{"formula": "amorphous In-Zn oxide (In:Zn = 1:3)", "case": "O atom (bonded to 1 In and 3 Zn; to 1 In and 4 Zn without the defect; 3.28 Å from the defect) at an O vacancy holding one H (charge -1; as H on metal; the missing O was bonded to 1 In and 3 Zn; nearest metals Zn at 1.9 Å, Zn at 2.0 Å, Zn at 2.1 Å, In at 2.2 Å and Zn at 3.1 Å)", "xc": "r2SCAN", "remark": "such values missed their lab check; a learned potential made the glass; it may ionize in a larger cell; metals trap two of the electrons, and in HSE06 such forms are almost never as stable as charge +1", "¹⁷O QCC (C_Q) [MHz]": 2.07, "electric-field-gradient (EFG) asymmetry η": 0.82}
{"formula": "the gas-phase protolysis RhF6 + CH3OH → Rh(CH3O)F5 + HF", "xc": "ωB97M-V//ωB97X-D3(BJ)", "remark": "this method missed its lab check on activation energies; spin-contaminated; part of the path wasn't followed, so the barrier may be higher", "enthalpic barrier at 298 K from infinitely separated reactants along the doublet reaction path [kJ/mol]": 5.9}
{"formula": "the aqueous cleavage of the Si-N bond of Si(NH2)(OH)2-N(SiH3)2 (a cluster model of silicon nitride) by HF with H3PO4", "case": "3 further explicit waters, etchant at 1 mol/L, its parts already together, associative path", "xc": "r2SCAN-D4/SMD//B3LYP-D4", "remark": "this method missed its lab check; the change with temperature is unreliable; probably overstates the barrier, as another protonated group would leave first; ωB97M-V's Si-N barriers are far below those from measured etch rates", "decadic logarithm of the Eyring–Polanyi rate per bond in s⁻¹ at 80 °C with the pre-formed etchant complex at 1 mol dm⁻³": 9.6, "decadic logarithm of the Eyring–Polanyi rate per bond in s⁻¹ at 160 °C with the pre-formed etchant complex at 1 mol dm⁻³": 9.9}
{"formula": "a-SiO2 with 4.1 OH/nm²", "case": "etch step (*O)3SiF + HF(g) + HF(g) → (*O)2SiF2 + *OH + HF(g) (HF breaking the Si-O back bond, with a second HF as the proton's relay), starting geometry around one Si atom: Si-F bond of 1.59 Å, Si-O bonds of 1.60, 1.62 and 1.63 Å, in a cell of 1.45 nm²", "xc": "HSE06-D3(BJ)//r2SCAN+rVV10", "remark": "r2SCAN+rVV10 missed its lab check on barriers; a higher saddle may lie on the way; one patch of a glass that a learned potential made; one site of one small amorphous model; the reference surface relaxed to a lower form; the surface is metastable, as it has a lower form", "reaction barrier with respect to the adsorbed reactant [eV]": 1.21, "transition state energy with respect to the separated reactants [eV]": 0.06, "backward barrier from the adsorbed product state [eV]": 1.49}
{"formula": "copper at a Σ3 (112)[1-10] symmetrical tilt grain boundary in face-centered cubic rhodium", "case": "sitting substitutionally on Rh positions, solute excess counted as 5.65 solute atoms per nm²", "xc": "r2SCAN + Landauer transport", "remark": "this method missed its lab check on pure metals' clean boundaries; may not be converged", "solute contribution to the specific grain boundary resistance [fΩ m²]": 0.085, "specific resistance [fΩ m²]": 0.453, "1 − T̄ (T̄ = mean electron transmission probability) [%]": 51.2, "Landauer conductance per unit area [×10¹⁵ S/m²]": 1.130}
{"formula": "gaseous Ca(OH)", "case": "name: hydroxocalcium", "xc": "binary-encounter-Bethe (BEB) theory on G0W0 levels//ωB97X-D3(BJ)", "remark": "not checked against measurements", "peak position of the electron-impact ionization cross section [eV]": 46}
{"formula": "reaction Ir(MeCp)(chd)* → Ir(MeCp)* + chd* on Ir(111) precovered with 3.7 NH per nm²", "case": "1.61 nm² cell, chd: 1,3-cyclohexadiene", "xc": "harmonic transition-state theory on optB88-vdW//rev-vdW-DF2", "remark": "the same calculation in rev-vdW-DF2 missed its lab check on clean surfaces' barriers; the layer has a lower arrangement that the search missed; the search may have missed a lower arrangement of the layer; the path may rise further; only an estimate, as no saddle converged; may be too fast, as any rise to the separated fragments isn't counted", "log10 of the forward rate constant in s⁻¹ at 200 °C": 2.5, "log10 of the forward rate constant in s⁻¹ at 300 °C": 4.3, "log10 of the forward rate constant in s⁻¹ at 400 °C": 5.6, "log₁₀ of the reaction probability per gas-surface collision at 300 °C, without blocking by the layer": -4.0}
{"formula": "clean (110) surface of tantalum", "case": "band of the skeletal bend at CH bonded to two C and two Ta (mixed with the skeletal bend at Ta bonded to two C and 10 Ta; the higher in wavenumber of 2 such; one mode per cell) at the reacting site after the step RuCp2 → Ru(C5H5)* + C5H5*, 1.2 nm² surface cell", "xc": "PBEsol", "remark": "such values missed their lab check in r2SCAN+rVV10; the product may have lower forms", "harm. freq. [cm^-1]": 662}
{"formula": "reaction HfH(NH2)CpCl2* → HfH(NH2)Cl2* + (Cp)* on Hf/N-terminated HfN(100)", "xc": "rev-vdW-DF2", "remark": "this method puts whole depositions too far uphill", "reaction energy for separately adsorbed reactants and products [eV]": -0.28}
{"formula": "monoclinic HfO2", "sg": "P2_1/c", "case": "(Cu_i + N_O) complex, charge +1, spin 1/2, on the O site with 3 Hf at a mean 2.08 Å, about C1 symmetry, nucleus: Hf with 6 O at 2.05 to 2.25 Å, 1 N at 2.10 Å and 1 Cu at 2.52 Å, 2.52 Å from the atom with the most spin", "xc": "PBEsol on HSE06 geometries", "N↑ − N↓ in the atom's Voronoi cell [electrons]": 0.004}
{"formula": "vacant O site near the interface of (001)-oriented monoclinic ZrO2 on amorphous SiO2", "case": "distance to interface 2 = 1.9 Å, in a-SiO2, Si coordination number 2", "xc": "HSE06", "remark": "one site in one model; shallow levels aren't counted", "preferred charge state with EF at the top of the valence band of monoclinic ZrO2 [e]": 2, "equilibrium charge state q for EF at the monoclinic ZrO2 CBM [e]": 0.00}
{"formula": "Pd2Si", "sg": "P-62m", "case": "Os on Pd's site, the lowest of the inequivalent sites", "xc": "r2SCAN", "partial charge on osmium from Bader analysis [e]": -1.31, "magnetic moment on the Os atom [Bohr magnetons]": 0, "Ω_rel [Å³]": 0.7, "shortest Os-Si interatomic distance [Å]": 2.35, "shortest Os-Pd interatomic distance [Å]": 2.89}
{"formula": "wurtzite GaN", "sg": "P6_3mc", "case": "(Fe_Ga + As_N) complex, charge 0, spin 5/2, about C3v symmetry, nucleus: Ga with 4 N at 1.94 to 1.97 Å, 4.71 Å from the atom with the most spin", "xc": "r2SCAN on HSE06 geometries", "⁶⁹Ga quadrupolar coupling constant CQ [MHz]": 5.49, "N↑ − N↓ in the atom's Voronoi cell [electrons]": 0.005}
{"formula": "an extra Ni atom in amorphous SiO2 of low density", "case": "charge +1, mean over cells", "xc": "r2SCAN+rVV10 on r2SCAN geometries", "remark": "not checked against measurements; the glass is a bond-switching model", "effective migration barrier over 10 Å, measured from the lowest site [eV]": 0.90}
{"formula": "monoclinic ZrO2", "sg": "P21/c", "case": "Fe on Zr's site, net spin 5 μB at charge +1 and 4 μB at charge 0", "xc": "r2SCAN", "remark": "the spin is unsure; such energies were too low in their lab check", "vertical emission energy for radiative electron capture at charge state +1 [eV]": 3.09}
{"formula": "W at the Σ11 (332)[1-10] symmetric tilt grain boundary in fcc Cu", "case": "substituting for Cu, 0.83 solute atoms per nm²", "xc": "r2SCAN + Landauer transport", "remark": "this method missed its lab check on pure metals' clean boundaries; may not be converged", "solute contribution to the specific grain boundary resistance [fΩ m²]": 0.218, "specific resistance [fΩ m²]": 0.401, "1 − T̄ (T̄ = mean electron transmission probability) [%]": 31.0, "Landauer conductance per unit area [×10¹⁵ S/m²]": 0.7735}
{"formula": "CpH adsorbed on Al/Cu-terminated η2-CuAl(001) (axes b < c < a)", "xc": "detailed balance with unit sticking on r2SCAN+rVV10//rev-vdW-DF2", "remark": "the same calculation in rev-vdW-DF2 missed its lab check on binding energies", "log10(k_des/s⁻¹) at 200 °C": 0.2, "log10(k_des/s⁻¹) at 300 °C": 3.3, "log10(k_des/s⁻¹) at 400 °C": 5.4}
{"formula": "zero-bias junction of FE Hf0.5Zr0.5O2(001) (Pca2_1) with Ta-terminated TaN(111) on both sides", "case": "cation-ordered monodomain film of 10 cation layers, rocksalt TaN electrodes strained to the film lattice, sharp interfaces, P relative to cubic fluorite", "xc": "RPBE on r2SCAN+rVV10 geometries", "remark": "not checked against measurements; an electrode reconstructed", "out-of-plane electric field in the film (negative when opposite to the polarization) [MV/cm]": 3.3}
{"formula": "amorphous In-Ga oxide (In:Ga = 1:5)", "case": "O atom (neighbours Ga at 1.84 Å (which has 4 O), Ga at 1.89 Å (4 O), Ga at 2.24 Å (5 O); 3.41 Å from the defect) at an O vacancy holding one H (charge +1; as H on metal; the missing O was bonded to 3 Ga; nearest metals Ga at 1.8 Å, Ga at 2.0 Å, Ga at 2.1 Å, Ga at 3.1 Å and Ga at 3.6 Å)", "xc": "HSE06 on r2SCAN geometries", "remark": "such values missed their lab check; a learned potential made the glass", "¹⁷O QCC (C_Q) [MHz]": 5.67, "electric-field-gradient (EFG) asymmetry η": 0.85}
{"formula": "In-Zn-O in the amorphous phase (In:Zn at. ratio 1:2)", "case": "O atom (bonded to 4 Zn at 1.90 to 2.10 Å), defect-free quenched configuration #5", "xc": "LAK on r2SCAN geometries", "remark": "such values missed their lab check; a learned potential made the glass", "¹⁷O QCC (C_Q) [MHz]": 1.81}
{"formula": "anatase-type TiO2 with a clean exposed (101) plane", "case": "ordered monolayer of the carboxylic acid C12H25NO2 (R-COOH → RCOO* + H*, R = 11-aminoundecyl, H* on a surface anion)", "xc": "optB88-vdW on rev-vdW-DF2 geometries", "remark": "not checked against measurements; a small difference, which magnifies errors", "ΔE per added molecule (2.58 → 3.45 molecules/nm², ΔE < 0 favorable) [eV]": -2.8, "ΔE per added molecule (3.45 → 5.17 molecules/nm², ΔE < 0 favorable) [eV]": -2.8}
{"formula": "ordered Hf0.5Zr0.5O2", "sg": "Pc", "case": "Co_Hf defect, polar orthorhombic phase, Hf and Zr in alternate (001) planes, charge -1, spin 2, about C1 symmetry, nucleus: Zr with 7 O at 2.00 to 2.29 Å, 3.54 Å from the atom with the most spin", "xc": "r2SCAN on HSE06 geometries", "N↑ − N↓ in the atom's Voronoi cell [electrons]": 0.007}
{"formula": "bond cleavage in SiH2Cl2* yielding SiHCl2* and H* on the Co/Si-terminated (100) facet of CoSi decorated with Si adatoms at 13.7 nm⁻²", "case": "supercell area of 1.17 nm²", "xc": "RPBE//rev-vdW-DF2", "remark": "it binds differently on the clean surface", "change in transition-state energy from the clean surface, with both energies relative to the gas [eV]": 1.22}
{"formula": "ordered Ga0.5Al0.5Sb", "sg": "P-4m2", "case": "Br_Sb defect, alloy with an ordered atomic arrangement", "xc": "r2SCAN+rVV10", "N_unpaired (q = +2)": 0.0, "N_unpaired (q = +1)": 1, "N_unpaired (q = 0)": 0.0, "Br local moment for q = +1 (PAW sphere) [Bohr magnetons]": 0.03}